triclinic TiAlBrCl₅ in P1 / DFT-PBEsol / density of electronic states g(E) within roughly 0.4 eV on either side of the Fermi level: 0.443 states/eV per atom / spin polarization ratio near the Fermi energy: 93.77 % / maximum local spin moment: 0.813 μB
beta-strontium disilicide in I4₁/amd, point defect Zr(Sr), 1 of 10 replaced / DFT-HSE06 / density of electronic states g(E) within roughly 0.4 eV on either side of the Fermi level: 0.244 states/eV per atom
L12 CoPt₃, point defect Ti(Co), 25% Ti doping / TM / density of electronic states g(E) within roughly 0.4 eV on either side of the Fermi level: 0.853 states/eV per atom / spin polarization ratio near the Fermi energy: -13.43 % / total spin magnetic moment of the cell: 8.396 μB / maximum local spin moment: 2.151 μB
keithconnite (Pd₂₀Te₇), point defect S(Te) (12-fold site), 1 of 14 replaced / SCAN+rVV10 / density of electronic states g(E) within roughly 0.4 eV on either side of the Fermi level: 0.430 states/eV per atom